Computed values

1. ordered zinc-blende In0.5Ga0.5As, Pd_i migration, neutral charge state: r²SCAN migration barrier in the (0 0 1) plane 0.20 eV, upper limit on E_mig for 3D diffusion 0.26 eV